1. ScHf3N2 (space group P-3m1): r²SCAN cell length a 6.464 angstrom, lattice constant c 5.183 angstrom
2. Ti3ZnC (space group R-3m): GGA-PBEsol near-Fermi-level density of states (DOS, window half-width ≈ 0.4 eV) 0.599 states/eV per atom
3. SrMgZn (space group P4/nmm), (100) surface, 9.0 Å film: HSE03 (remark: doubtful: it includes the strain energy of another functional's geometry) specific surface energy 0.63 J m⁻²
4. FeSb2O6, (100) film, about 9 Å thick, with S for the outermost O: LDA highest spin moment of any atom 3.755 Bohr magnetons
5. HfTiMoPd (space group P4mm), (110) face, 9.1 Å slab: HSE near-Fermi-level density of states (DOS, window half-width ≈ 0.2 eV) 0.517 states/eV per atom
6. Ta5Si3 (space group Fmmm), In substituting for Ta (11-fold site), 1 in 20: GGA-PBEsol near-Fermi-level density of states (DOS, window half-width ≈ 0.4 eV) 0.361 states/eV per atom
7. ZnSiO3 (space group Ibam), gallium at the silicon position (GaSi), 1 out of 8: r2SCAN+rVV10 total spin magnetic moment of the cell 1 Bohr magnetons, highest spin moment of any atom 0.410 Bohr magnetons
8. Rb2ZrCl2I4 (space group C2/m), hafnium at the zirconium position (HfZr), 1 out of 4: r²SCAN calculated widest band gap in the vicinity of the Fermi level 2.277 eV, calculated energy gap between occupied and unoccupied states 2.277 eV
9. UNi4Al (space group F-43m), neutral antisite uranium on the nickel sublattice (UNi), 24-atom supercell: r2SCAN+rVV10 near-Fermi-level density of states (DOS, window half-width ≈ 0.4 eV) 1.172 states/eV per atom
10. Zr4GeC2S (space group P-6m2), (11-20) face, 8.4 Å slab: HSE (remark: doubtful: it includes the strain energy of another functional's geometry) specific surface energy 2.21 J m⁻²
11. YbBr2 (space group Pbca): HSE (remark: doubtful) calculated electronic band gap 3.14 eV
12. CaRh2GaSi (space group I4mm): GGA-PBEsol C33 166.3 GPa, C44 54.85 GPa, VRH Poisson's ratio 0.288, isotropic aggregate VP 5.373 km s⁻¹, transverse acoustic velocity vT in polycrystalline form 2.934 km s⁻¹, Debye temperature from elastic constants 378.4 K